- charge-compensated In-doped tetragonal HfO2 (P42/nmc) with In on 6.25% of cation sites and vacancies on 1.56% of O sites, lattice-matched to the polar phase's (111) plane under 0% biaxial strain, own minimum-energy orientation, cation disorder from a single Hf30In2O63 SQS: r2SCAN+rVV10 (remark: the tetragonal cell is distorted, and is tetragonal only on average) density 10.303 g/cm3, effective polar phonon wavenumber 247 1/cm
- Al(C2H5)(CH3O)(ads) → Al(C2H5)(ads) + CH3O(ads) on Al3Ta(110) with Al termination: RPBE//rev-vdW-DF2 (remark: this method puts whole depositions too far uphill) reaction energy with each species adsorbed separately 0.58 eV
- formation of the B(NH3)⁺/F⁻ ion pair in electron collisions with free BF(NH3) molecules: ωB97M-V//ωB97X-D3(BJ) (remark: not checked against measurements) minimum energy thermochemically required for the reaction at 0 K 9.82 eV
- interstitial oxygen at the commensurate Ru(0001)/Al3Sc(111) interface, A = 0.87 nm² per solute, coincidence lattice of 3:13 surface meshes, azimuthal rotation 16.1°, Ru strained by 2.7% and 2.7%: DFT-PBEsol (remark: the same calculation in r2SCAN missed its lab check; an idealized interface, with no sites tried inside the Ru; the conductor would break within itself first) Rice-Wang ΔW_sep per solute, solute retained on the cleaved Al3Sc surface (< 0 embrittling) -1.10 eV
- transition state for O diffusion into Ru(0001), the most weakly bound atom of an adsorbed layer of 5.2 O atoms/nm² (3 per cell), with the others left on the surface, between its most stable site up to 2.15 Å deep and that 2.15 to 4.3 Å deep: rev-vdW-DF2 maximum host displacement Δr_max due to all O atoms in the cell 0.35 angstrom, total host strain energy E_strain from all O atoms in the cell 3.26 eV
- Ta [P4_2/mnm, no. 136], interstitial Cu diffusion: DFT-r2SCAN (remark: not checked against measurements; activation energies built on it missed their lab check) energy barrier for migration parallel to [001] 0.92 eV, migration barrier in all three dimensions 1.09 eV
- transition state for B diffusion into Mo(110), B at 1.8 at./nm², between its strongest binding sites on the surface and within 2.15 Å below it: rev-vdW-DF2 perpendicular height of boron measured from the outermost atoms of the clean surface 0.13 angstrom, minimum B–Mo interatomic distance 2.09 angstrom, Bader net atomic charge Q(B) -0.73 e
- thermally activated (plasma-free) ALD of MoSi2 on tetragonal MoSi2(112) with Si termination, exposures in the order MoF5, SiHCl3, H2, doses: 10 Pa for 2 s then 100 Pa for 10 s then 100 Pa for 10 s, with 5 s purges: a mean-field microkinetic model on RPBE//rev-vdW-DF2 (worse than guessing on published processes) (remark: this model missed its lab check; growth from the precursor alone may be false; saturation is unsure, as dense layers rebuild the surface; etching; that may be false, as this functional puts deposition too far uphill) net Mo deposition per ALD cycle at 400 °C -0.40 atoms/nm², net Si deposition per ALD cycle at 400 °C -0.81 atoms/nm²
- gaseous WH2F, name: fluorodihydridotungsten: r2SCAN-D4//ωB97X-D3(BJ) (remark: the doublet is spin-contaminated, so the true gap may differ much) change in electronic energy from quartet to doublet 0.42 eV
- lone Ru atom on free-standing graphene with a divacancy edge-decorated by one H per rim atom (4 rim atoms): rev-vdW-DF2 on r2SCAN+rVV10 geometries (remark: the same calculation in r2SCAN+rVV10 missed its lab check) relative energy of the permeation transition state (reference: isolated atom) -2.60 eV, energy change from an adatom on the pristine sheet to the transition state for crossing the sheet -0.77 eV
- alpha-GeTe, Pt dopant on a Ge site (Pt_Ge): r2SCAN+rVV10 (remark: this charge state isn't settled) nearest-neighbour Pt–Te distance, charge state 0 2.72 angstrom, platinum displacement from the lattice site in the 0 charge state 0.20 angstrom, nearest-neighbour Pt–Ge distance, charge state -2 2.59 angstrom, platinum displacement from the lattice site in the -2 charge state 2.11 angstrom
- rearranged form of fluorinated rutile TiO2(110), with terminal F and bridging F, after replacing 0.9 O per nm² by 2 F each, removal of one surface atom as TiF4(g), surface area of 1.15 nm² per cell: rev-vdW-DF2//r2SCAN+rVV10 (remark: not checked against measurements; an upper bound; sensitive to the slab's thickness) lowest-energy removal cost among the sites examined, any ligands taken off the surface 2.28 eV
- PO adsorbed on Rh(211): rev-vdW-DF2 (remark: this method missed its lab check) formation energy referenced to gas-phase H2O, PH3 and H2 -2.72 eV
- Ir(111)-(2×2) with 0.25 ML of O in fcc sites, surface Ir atom (bonded to 9 Ir, and to O of the adsorbate; 1.2 Å below the adsorbate-free surface's top heavy atom) beside intact adsorbed HCOOH, at a coverage of 0.98/nm²: PBEsol ΔSCF on r2SCAN+rVV10 geometries Fermi-referenced Ir 4f7/2 XPS binding energy calibrated to a single measured peak 60.52 eV, Ir 4f7/2 chemical shift referenced to the substrate's own Ir 4f7/2 line -0.28 eV
- otherwise H-covered Si(001)-2×1 with rebonded SB steps, reaction Si3H8(g) → SiH(SiH3)2* + H* (dissociative adsorption) at two neighbouring rebonded atoms at a step's foot (bare Si and bare Si), 4.73 nm² cell: r2SCAN+rVV10 (remark: not checked against measurements) E_ads before reaction (negative = bound) -0.59 eV, energy of the product relative to the separated reactants -2.78 eV
- 4H-SiC, Zn dopant on a Si site (Zn_Si), global-minimum configuration found for each charge state: DFT-HSE06 (remark: not checked against measurements) lowest principal value of the elastic dipole tensor for q = -1, EF = E_VBM (positive = expansive) 2.3 eV, intermediate principal double-force moment of the defect (elastic dipole, positive = expansive), charge -1, Fermi level at the top of the valence band 8.6 eV, highest elastic dipole principal value for the defect with charge -1, Fermi level at the top of the valence band (expansion positive) 13.0 eV
- OH-terminated amorphous Ta2O5 (4.7 OH nm⁻²), reaction O-[C4H12NSi]* + MoO2Cl2 → O-MoOCl2(O[C4H12NSi])* at a full inhibitor layer of bis(dimethylamino)dimethylsilane (bound by SiMe2(NMe2)2 + H* → SiC4H12N* + C2H7N; 3.1 per nm²), 1.27 nm² supercell, gas pressure 10 Pa: transition-state theory on HSE06-D3(BJ)//r2SCAN+rVV10 (remark: not checked against measurements; one patch of a glass that a learned potential made; the slab has a lower form; with estimated vibrations) log10 of the forward rate constant from the adsorbed state (s⁻¹) at 400 °C -4.7
- first transition state in the aqueous cleavage of the Si-O bond of SiF3-OB(OH)2 (a cluster model of borosilicate glass) by H3PO4, 3 further explicit waters, etchant at 1 mol/L, associative path; at this point: Si-O forms: B3LYP-D4/C-PCM d(Si–O) for the bond to the leaving group 1.605 angstrom, imaginary frequency magnitude 82 1/cm, d(Si–O) of the forming bond 2.293 angstrom, entering group–reaction centre–leaving group angle 81 degrees
- a 4-atom Ni cluster on a free monolayer of MoS2, with one top S in 16 missing, lowest form found, unreacted with the surface: rev-vdW-DF2 (remark: the same calculation in r2SCAN+rVV10 missed its lab check) energy per metal atom referenced to the bulk phase of the metal 1.04 eV
- YAl3 [P6_3/mmc, no. 194], Y-on-Al antisite defect (Y_Al): DFT-r2SCAN relaxation volume V_rel calculated with a supercell of 96 lattice sites 15.7 Å^3, Q_Bader(Y), antisite 1.13 e
- CHCCHCHCHC* dissociation to CCHCHCHC* + CH* over the Ru/Si-terminated CsCl-type RuSi(110) slab: r2SCAN+rVV10//rev-vdW-DF2 (remark: not checked against measurements) reaction energy with each species adsorbed separately 0.52 eV
- Al2SiO5 (amorphous), reaction Si-O + HF → Si-F + H-O of one molecule with one Si-O bond, one site chosen for a low-lying TS, bond length 1.58 Å, attacked Si neighbors: 4 O, leaving O neighbors: 1 Si + 1 Al, Si–O–Al angle: 142°: PBE0-D3(BJ) on r2SCAN+rVV10 geometries (remark: a learned potential made the glass; the attacked bond doesn't fully break) calculated product-state energy gap of the cell at the Gamma point 6.48 eV
- Al+Ta co-substituted ZrO2 with the tetragonal P42/nmc structure (cation-site fractions: 6.25% Al, 6.25% Ta), zero stress, one Zr28Al2Ta2O64 special quasirandom structure (SQS): DFT-r2SCAN (remark: not checked against measurements) shortest cell edge in the pseudocubic setting 5.067 angstrom, intermediate pseudo-cubic cell parameter 5.076 angstrom, longest pseudocubic lattice parameter 5.268 angstrom
- cobalt at the coincidence-lattice interface of copper (111) with the tantalum-terminated (0001) face of WC-type TaN, area per solute 0.66 nm², supercell with 4:3 surface cells, rotation angle 30°, in-plane strains in TaN of -0.6% and -0.6%: DFT-r2SCAN (remark: not checked against measurements; an idealized interface, with no sites tried inside the TaN; the host has moments that may be an artifact; the conductor would break within itself first) surface segregation energy E_seg^surf relative to substitution in bulk Cu, solute on the Cu fracture surface (negative if bound) 0.01 eV
- ferroelectric orthorhombic (Pca2_1) HfO2 with 1.56% uncompensated oxygen vacancies (per O site), (111) film at 0% biaxial strain, Hf32O63 cell, uniform polarization reversal through the tetragonal structure: DFT-PBEsol (remark: not checked against measurements) activation barrier for ferroelectric switching 78.7 meV per formula unit, energy of the switched state relative to the initial state, with the dopant sites unchanged 0.0 meV per formula unit, switched charge density along c divided by two (Ps) 55.1 μC/cm²
- AlIr [Pm-3m, no. 221], free-standing 1.12 nm thick (111) film, 13-atomic-layer slab, Al termination on both surfaces, 300 K, current ∥ [1-21]: PBEsol + non-self-consistent spin-orbit coupling on rescaled r2SCAN geometries (remark: not checked against measurements) ballistic electrical conductance per unit transverse length 6.99 G₀/nm, Sharvin conductance per unit area 0.483 ×10¹⁵ S/m², Sharvin conductance per unit area relative to the bulk value 1.56, conductivity relative to bulk at the same constant relaxation time 1.15
- bare W(110) vs. amorphous Si3N4, NH2 and NH densities 4.3 and 4.3 nm⁻², initial uptake of HfI4 after the inhibitor (dimethylamino)trimethylsilane (100 Pa; a layer with a one-molecule gap in each cell wherever it stays), precursor supplied at 10 Pa: transition-state theory on rev-vdW-DF2//r2SCAN+rVV10 (no better than guessing on published processes) (remark: this method missed its lab check on sticking probabilities; first steps on ideal surfaces, not a film's selectivity; one patch of a glass that a learned potential made; the slab has a lower form; this approach missed its lab check on selectivity; uptake on Si3N4 may be too high; uptake on W(110) may be too high) log10[uptake rate on W(110) / uptake rate on Si3N4] at 150 °C 0.0, log10[uptake rate on W(110) / uptake rate on Si3N4] at 250 °C 0.0, log10[uptake rate on W(110) / uptake rate on Si3N4] at 350 °C 0.0
- the reaction Ni(CH3CH(CH3)NC(CH3)NC(CH3)CH3)* → Ni* + CH3CH(CH3)NC(CH3)NC(CH3)CH3* on Ni-terminated δ-Ni2Si(100) (axes b < a < c): harmonic transition-state theory on rev-vdW-DF2 (remark: this method missed its lab check on barriers) 200 °C forward rate constant, log10(k/s⁻¹) 9.5, 300 °C forward rate constant, log10(k/s⁻¹) 10.0, 400 °C forward rate constant, log10(k/s⁻¹) 10.3, base-10 logarithm of the per-site reverse rate constant in s⁻¹ at 300 °C and unit coverages 11.1
- InAs [F-43m, no. 216], antiphase boundary on (110), with in-plane displacement from the ideal configuration, biaxial strain ε∥ = +2%, fault repeat distance 30 Å: DFT-r2SCAN (remark: not checked against measurements) calculated energy gap Eg of the pristine crystal (no fault) 0.137 eV
- non-crystalline In–Ga–Zn oxide with [In]:[Ga]:[Zn] = 1:1:4, O atom (bonded to 1 Ga and 2 Zn; 2.07 Å from the defect) at interstitial H (charge +1; as a hydroxyl; nearest metals Zn at 2.3 Å, Zn at 2.5 Å, Zn at 2.5 Å, In at 2.6 Å and Ga at 2.7 Å): DFT-r2SCAN (remark: such values missed their lab check; a learned potential made the glass) C_Q(¹⁷O) 5.03 MHz, η (EFG) 0.61
- (-111) surface of monoclinic ZrO2, bare at first, after ligand exchange of 5.3 O per nm² at a ratio of 2 F per O, surface area of 1.33 nm² per cell: r2SCAN+rVV10 mean net atomic charge (Bader) of added F with 2 Zr neighbours -0.75 e, average F–Zr bond length of added F bonded to 2 Zr 2.171 angstrom
- reactant complex (RC) for the insertion reaction AlH(CH3)2 + SiF2 → AlH(SiF2CH3)(CH3) in the gas phase, 2S+1 = 1: ωB97X-D3(BJ) ΔS with respect to the free reactants at 298 K and 1 bar -166.1 J/(mol K), length of the additional Al-F bond between the two reactants 1.85 angstrom, Mayer bond index of the additional Al–F bond joining the two reactants 0.53, length of the additional H-Si bond between the two reactants 1.73 angstrom, Mayer bond index of the additional H–Si bond joining the two reactants 0.52, Hirshfeld partial charge summed over the first reactant's atoms 0.08 e